Computed values

[r2SCAN] LiFeHf2O6 (space group Amm2) (remark: not the ground state): E_form = -2.67 eV/atom
[PBE] HfWN2 (space group P-6m2, no. 187), +4.5% biaxial strain in the (0001) plane, other dimensions held: electronic DOS in a window of about ±0.2 eV centered on the Fermi energy = 0.325 states/eV per atom, mean Fermi velocity ⟨vF⟩ = 2.697 10⁵ m/s
[PBEsol] Ba2TiSnO6 (space group P4/mmm, no. 123): E_form = -2.80 eV/atom
[PBEsol] CdCuSn2O6 (space group R3, no. 146): density ρ = 6.995 g/cm3, mean NN distance = 2.074 Å, lattice parameter a = 5.410 Å, lattice parameter c = 14.31 Å, ⟨d⟩ from the Cu site to its 6 NNs = 2.131 Å
[MACE-MPA-0 (machine-learned potential)] CaCdAsCl (space group P-6m2, no. 187): E_form = -1.14 eV/atom
[PBEsol] In2AlP2Sb (space group Imm2, no. 44), +0.75% biaxial strain in the (100) plane (remark: without LO-TO splitting): top zone-centre optical mode = 365 cm-1
[r2SCAN] ordered Hg0.5Zn0.5Al3 (space group P4/mmm, no. 123), -2.4% biaxial strain in the (110) plane (remark: doubtful): energy difference ΔE with respect to the unstrained lattice = 10.06 meV/atom
[PET-OMAD-S (machine-learned potential)] ordered In0.2Ga0.4Al0.4As (space group Cm, no. 8), -1% biaxial strain in the (001) plane: average volume per atom = 23.5 A^3/atom
[LDA] barium zinc oxysulfide (space group Cmcm, no. 63), -3% uniaxial strain along [100], other dimensions held: energy difference ΔE with respect to the unstrained lattice = 8.595 meV/atom, longitudinal stress in uniaxial tension (+) or compression (−) = -5.134 GPa
[Tersoff (force field)] GeSi5 (space group I-4m2, no. 119), -1% biaxial strain in the (110) plane: min. optical phonon freq. at Γ (imag. as negative) = 165.9 cm-1
[SevenNet-0 (machine-learned potential)] strontium nitride iodide (space group R-3m, no. 166), on the lattice of Ba2NI (remark: without LO-TO splitting): top zone-centre optical mode = 267 cm-1
[PBE] Be2ScN2Cl (space group P-6m2, no. 187): theoretical Eg^dir = 1.119 eV
[PBE] HfCoNiSi2 (space group I-4m2): average volume per atom = 13.5 A^3/atom
[PET-OMat-S (machine-learned potential)] ordered AlAs0.5Sb0.5 (space group R3m, no. 160), -1.5% biaxial strain in the (0001) plane: average volume per atom = 26.2 A^3/atom
[r2SCAN] SrMgS2 (space group P4/mmm, no. 123): average volume per atom = 23.3 A^3/atom
[MACE-MPA-0 (machine-learned potential)] PdCo3 (space group R-3m, no. 166): E_form = 0.09 eV/atom